Simulation summary

B2GP-PLYP-D3(BJ)//ωB97X-D3(BJ) run on gas-phase dissociative electron attachment e⁻ + Hf(NMe2)3(O2CH) → Hf(NMe2)2(O2CH) + NMe2⁻ (remark: not checked against measurements) finished: thermochemical threshold energy at 0 K = 3.83 eV
harmonic transition-state theory on optB88-vdW//rev-vdW-DF2 run on *CH3CH2I → *CH3CHI + *H on PF3*-precovered Ir(111), 2.9 PF3* nm⁻², simulation cell of 1.03 nm² in the surface plane (remark: the same calculation in rev-vdW-DF2 missed its lab check on clean surfaces' barriers; any barrier to entering the layer is left out; further bonds break past the saddle) finished: log10 of the reaction probability per collision from the gas (300 °C, if the layer doesn't block it) = -1.7
PBE0-D3(BJ)//ωB97X-D3(BJ) run on the reactant complex of the gas-phase ligand exchange Ru(CH3)Cp(CO)2 + AlCl3 → Ru(CH3)Cl(CO)2 + AlCpCl2, singlet (remark: not checked against measurements) finished: enthalpy at 298 K relative to the separated reactants = -69.0 kJ/mol
HSE06 on r2SCAN geometries run on amorphous In-Ga-Zn oxide (In:Ga:Zn = 2:3:1), O atom (bonded to 2 In and 1 Ga; 2.64 Å from the defect) at interstitial H (charge -1; as H on metal; nearest metals In at 2.0 Å, In at 2.0 Å, Ga at 2.6 Å, Zn at 3.2 Å and In at 3.3 Å) (remark: such values missed their lab check; a learned potential made the glass; usually not the lowest form at this charge) finished: quadrupole coupling C_Q of ¹⁷O = 4.91 MHz
r2SCAN on r2SCAN+rVV10 geometries run on clean (10-10)-oriented AlN surface, F atom (bonded to Al of the surface; the higher in binding energy of 2 such) of reacted hexafluorobutadiene (split into 3 × F (on Al) and C4F3 (on Al and N)), surface concentration Γ = 1.08 nm⁻² (remark: other products may be lower) finished: Bader charge of F (ground state) = -0.86 e, Bader charge of F (with the core hole, counting its charge) = -0.01 e, adsorbate's gain of Bader electrons with the core hole (which overstates the charge transfer) = 0.16
r2SCAN molecular dynamics run on β-Si3N4 (0001) face with 6.0 NH2/nm² plus 6.0 NH/nm², after 4.0/nm² of the NH2 were swapped for F, one impact of a neutral 50 eV Ar atom, perpendicular impact on a slab at 0 K, lateral offsets of 1.43 Å from F lying 0.2 Å below the uppermost host atom and 1.64 Å from H lying 0.8 Å below it, depth negative above that atom (remark: one trajectory, not a mean) finished: kinetic energy of the slab (at 33.7 fs) = 26.57 eV, kinetic energy of the slab (at 74.9 fs) = 9.73 eV, kinetic energy of the slab (at 164.5 fs) = 12.67 eV, kinetic energy of the slab (at 238.1 fs) = 11.44 eV, kinetic energy of the slab (at 312.4 fs) = 9.69 eV
a mean-field microkinetic model on rev-vdW-DF2 (worse than guessing on published processes) run on thermal ALD of Co films on the (0001) surface of Co with Cp2Co as precursor and N2O as coreactant, doses: 10 Pa for 2 s then 100 Pa for 10 s, with 5 s purges (remark: this model missed its lab check; may miss an oxide, with no Hubbard U; the model has no sink for the precursor's carbon, so any that stays limits growth; saturation is unsure, as dense layers rebuild the surface; self-limited growth) finished: net Co growth per cycle (300 °C) = 1.8 atoms/nm², net Co growth per cycle (400 °C) = 2.0 atoms/nm²
r2SCAN meta-GGA run on osmium (space group P6_3/mmc), C bound to a monovacancy, C coordinated by 5 Os, vacancy formation energy included, C referenced to diamond (remark: not checked against measurements) finished: solution energy (without zero-point energy) = 4.67 eV
r2SCAN+rVV10 run on unpassivated surface of amorphous Al2O3, etch step *AlBr2 + HBr(g) → *AlBr2-Br + H (on 1 Br) (HBr splitting its H-Br bond; once the site has reacted with 2 HBr), one Al whose initial neighbour distances are O 1.70, O 1.78, O 1.83, Br 2.29 Å, in a 1.11 nm² cell (remark: one patch of a glass that a learned potential made; the path only exchanges a proton, and ends with the molecule whole; the reference surface relaxed to a lower form; the site starts with other ligands than the equation's) finished: Al-Br distance at the transition state (a bond that the reaction forms) = 2.93 Å, Br-H distance at the transition state (a bond that the reaction breaks) = 1.62 Å
HSE06 hybrid DFT run on β-gallium oxide (space group C2/m), aluminum–zinc defect pair (AlGa–ZnGa), charge 0, spin 1/2, on the Ga site with 4 O at a mean 1.84 Å and the Ga site with 6 O at a mean 2.00 Å, about C1 symmetry, nucleus: O with 1 Ga at 1.91 Å, 1 Al at 1.96 Å and 1 Zn at 2.03 Å, with the most spin finished: principal ¹⁷O hyperfine value (smallest in size) = 49.2 MHz, principal ¹⁷O hyperfine value (middle in size) = 49.9 MHz, principal ¹⁷O hyperfine value (largest in size) = -292 MHz, core-polarization part of the isotropic ¹⁷O hyperfine coupling = 97.7 MHz
HSE06 (relaxed in HSE06) run on H interstitial in 5:1:6 (In:Ga:Zn) amorphous In-Ga-Zn oxide, N = 162 atoms, sample 5, EF − E_CBM = 0, with respect to ½H2 (remark: a learned potential made the glass; not checked against measurements) finished: formation energy at the most stable site (charge -1, counting only the hydride at -1) = 0.44 eV
G0W0@ωB97X-D3(BJ)//ωB97X-D3(BJ) run on gaseous VCl3(OEt), name: trichloro(ethoxo)vanadium (remark: not checked against measurements) finished: binding energy of occupied level 1 (counted from the highest, with levels of like energy grouped) = 9.4 eV, binding energy of occupied level 2 (counted from the highest, with levels of like energy grouped) = 11.4 eV, binding energy of occupied level 3 (counted from the highest, with levels of like energy grouped) = 11.4 eV, binding energy of occupied level 4 (counted from the highest, with levels of like energy grouped) = 11.5 eV, binding energy of occupied level 5 (counted from the highest, with levels of like energy grouped) = 11.7 eV, binding energy of occupied level 6 (counted from the highest, with levels of like energy grouped) = 12.3 eV
HSE06 on r2SCAN geometries run on In2O3 in the amorphous phase, O atom (bonded to 4 In; 3.13 Å from the defect) (the lower in coupling of 2 such) at interstitial H (charge -1; as a hydroxyl; nearest metals In at 2.5 Å, In at 2.6 Å, In at 2.7 Å, In at 2.9 Å and In at 3.0 Å) (remark: such values missed their lab check; a learned potential made the glass; it may ionize in a larger cell; metals trap two of the electrons, and in HSE06 such forms are almost never as stable as charge +1) finished: quadrupole coupling C_Q of ¹⁷O = -3.08 MHz
HISS run on missing O atom near the interface of a HfSiO4 film on Si(001), 7.1 Å into the amorphous HfSiO4 from interface 1, the upper (001) face of Si against HfSiO4, total charge +1, reaction: H in the O vacancy → the vacancy + H on a nearby anion (remark: one path at one site in one model; the products have a lower arrangement; not checked against measurements) finished: reverse barrier = 0.61 eV, reaction energy (final less initial state) = 2.35 eV
r2SCAN+rVV10 run on EtSH adsorbed on Ge(111), with one H on each top Ge atom, associative (non-dissociative) adsorption at 0.80 nm⁻² finished: net Bader charge on the adsorbate = -0.01 e, vacuum level shift on adsorption = 0.07 eV
r2SCAN + one-dimensional multiphonon theory with HSE06 coupling run on rutile TiO2 (space group P42/mnm), Ru on Ti's site, net spin 2 μB at charge 0 and 1 μB at charge -1 (remark: depends on the cell's size; from an extrapolated curve; such values missed their lab check badly, and real capture can be far faster) finished: direct multiphonon capture cross-section at 300 K (electron capture at charge 0) = 2.5e-16 cm²
r2SCAN+rVV10 run on supported Sn_3 cluster on the θ-TaN(0001) surface with a complete NH layer in the next N positions, best structure from the search, no reaction with the substrate (remark: this method missed its lab check; the program warned about an electronic state; the slab's magnetism may be an artefact; an idealized termination) finished: binding energy per atom against isolated adatoms (positive if bound) = -0.55 eV, energy to detach one atom as an isolated adatom = -0.62 eV, binding energy per atom against free atoms (positive if bound) = 2.29 eV
ωB97X-D3(BJ) run on gas-phase ligand exchange MoCp(CO)2(NO) + Al(CH3)3 → Mo(CH3)(CO)2(NO) + Al(CH3)2Cp finished: Mo-C distance (new bond in the first product) = 2.17 Å, Mo-C Mayer bond order (new bond in the first product) = 0.88, Hirshfeld charge on the Mo in the first product = 0.53 e, Al-C distance (new bond in the second product) = 2.26 Å, Al-C Mayer bond order (new bond in the second product) = 1.88, Hirshfeld charge on the Al in the second product = 0.50 e
RPBE ΔSCF on r2SCAN+rVV10 geometries run on uncovered (111) face of CoSi2 with a terminal silicon–cobalt–silicon trilayer, surface Si atom (bonded to 3 Co and 3 Si, and to Cl of the adsorbate; level with the adsorbate-free surface's top heavy atom; one of 2 alike) beside intact adsorbed AlMeCl2, surface concentration Γ = 0.91 nm⁻² (remark: its lab check passed, but had no case like this; at best metastable, as a reacted form is lower) finished: core-level Si 2p3/2 binding energy (from the Fermi level, calibrated to one measured line) = 99.65 eV, core-level Si 2p3/2 binding-energy shift (relative to the substrate's own line) = 0.15 eV
RPBE//r2SCAN+rVV10 run on ZnF2(101), reaction Zn* + 2 F* + Sn(acac)2(g) → Zn vacancy + ZnF(acac)(g) + SnF(acac)(g) at a top Zn atom (originally bonded to 5 F), 1.32 nm² cell (remark: r2SCAN+rVV10 missed its lab check on which materials etch) finished: overall reaction energy per atom removed = 1.22 eV
RPBE run on In diffusion in bulk Cu (remark: the same calculation in r2SCAN missed its lab check) finished: activation energy including any defect formation = 1.46 eV
ωB97X-D3(BJ) run on exchange reaction PtHCl(CO)2(g) + BH3(g) → PtH2(CO)2(g) + BH2Cl(g) finished: Pt-H distance (new bond in the first product) = 1.60 Å, Pt-H Mayer bond order (new bond in the first product) = 0.85, Hirshfeld charge on the Pt in the first product = 0.11 e
r2SCAN meta-GGA run on C-type scandium oxide, interstitial manganese (Mn_i) diffusion, path: the lowest for long-range travel, charge +3 (remark: a rival form or path lies close; the supercell may bias an open shell's anisotropy; not checked against measurements) finished: lowest principal value of the saddle's elastic dipole less the ground state's orientation average (positive if it expands the crystal) = -3.5 eV, middle principal value of the saddle's elastic dipole less the ground state's orientation average (positive if it expands the crystal) = 4.2 eV, highest principal value of the saddle's elastic dipole less the ground state's orientation average (positive if it expands the crystal) = 17.3 eV
PBEsol on HSE06 geometries run on HfSiO4 (space group I41/amd), Ti on Hf's site, charge -2, spin 1, about Cs symmetry, nucleus: Si with 4 O at 1.60 to 1.64 Å, 3.66 Å from the atom with the most spin, mean of 2 alike (remark: the isotropic part lacks core polarization) finished: isotropic ²⁹Si hyperfine coupling a = -1.75 MHz, axial ²⁹Si hyperfine coupling b (A∥ = a + 2b) = 0.32 MHz